Computed values

* Ni2AuAgSn4 [C2/m]: r²SCAN formation energy -0.1 eV per atom
* Ga3PAs2 [Cmc2_1]: HSE formation energy -0.5 eV per atom
* V4Ru8Ga3Si [Pmmm]: r²SCAN formation energy -0.5 eV per atom
* α-sodium metavanadate: HSE formation energy -2.4 eV per atom; vs measured: formation enthalpy = -1145.8 kJ/mol (298 K)
* Ba2Zn6In [P-3m1]: SCAN+rVV10 (remark: doubtful: it includes the strain energy of another functional's geometry) formation energy -0.2 eV per atom
* Zr2PtGa2 [P4/mbm]: HSE (remark: doubtful: it includes the strain energy of another functional's geometry) formation energy -1.0 eV per atom
* SrScPt2Zn [I-4m2]: HSE (remark: doubtful: it includes the strain energy of another functional's geometry) formation energy -1.0 eV per atom
* BaIrNiZn [R3m]: MACE-MPA-0 (machine-learned potential) formation energy -0.2 eV per atom
* PbMgAsO4Cl [C2/c]: SevenNet-l3i5 (machine-learned potential) formation energy -1.5 eV per atom
* tolovkite (IrSbS) [P2_13]: vdW-DF-cx (remark: doubtful: it includes the strain energy of another functional's geometry) formation energy -0.6 eV per atom
* Ba4PbAt4 [C2/m]: GGA-PBEsol formation energy -1.4 eV per atom
* Pb2Bi2AsPO10 [P1]: GGA-PBEsol formation energy -1.6 eV per atom
* Ru2IrCo [P-6m2]: r²SCAN formation energy 0.1 eV per atom
* Ge3Se5O [P1]: SevenNet-0 (machine-learned potential) formation energy -0.4 eV per atom
* SrMg5Se6 [C2/m]: HSE formation energy -1.5 eV per atom
* ZrTeSe4 [C2/m]: TM (remark: doubtful: it includes the strain energy of another functional's geometry) formation energy -0.7 eV per atom
* ilmenite-type magnesium metagermanate [R-3]: SevenNet-0 (machine-learned potential) formation energy -2.2 eV per atom; vs measured: MgGeO3 (phase not stated): formation enthalpy = -1208.3 kJ/mol (298 K)
* Cs2MnF2Cl4 [I4/mmm]: GGA-PBEsol formation energy -1.9 eV per atom
* Mn3Cr5Fe3Si5 [R3m]: OFR2 (remark: doubtful: it includes the strain energy of another functional's geometry) formation energy -0.1 eV per atom
* Au7Cd2Ga2 [C2/m]: r²SCAN formation energy -0.1 eV per atom
* Ba3As2Sb [P-62m]: PET-OMAD-S (machine-learned potential) formation energy -1.0 eV per atom
* Ag5Zn2Ga4 [C2/m]: SevenNet-l3i5 (machine-learned potential) formation energy 0.0 eV per atom
* Hf2Ta3VC6 [C2/m]: PET-OMat-S (machine-learned potential) formation energy -0.7 eV per atom
* delta-Y4Zr3O12: SevenNet-0+D3(BJ) (machine-learned potential) formation energy -3.5 eV per atom